Simulation summary

amorphous InGaZnO$_{4}$ quenched at 270 K/ps, O atom (bonded to 2 Ga and 1 Zn; 3.01 Å from the defect) at an O vacancy holding one H (charge -1; as H on metal; the missing O was bonded to 2 In and 1 Ga; nearest metals Zn at 1.7 Å, In at 2.0 Å, In at 2.5 Å, Zn at 3.0 Å and Ga at 3.5 Å) by LAK on r²SCAN geometries (remark: such values missed their lab check; a learned potential made the glass; it may ionize in a larger cell; metals trap two of the electrons, and in HSE06 such forms are almost never as stable as charge +1; the sign means little, as η is near 1) -> quadrupole coupling C_Q of ¹⁷O 2.94 MHz